crystal & space group & system & theory & result \\
\hline
titanium aluminum nitride (TiAlN$_{2}$) & I4$_{1}$/amd, #141 & Al-site Cr, atomically ordered alloy & RPBE on r2SCAN geometries & magnetic moment of Cr 1.67 μB \\
V2AlC & P63/mmc & Cr on V's site & r²SCAN & magnetic moment of Cr 1.69 μB; relaxation volume -0.5 Å³; shortest Cr-C distance 2.00 Å \\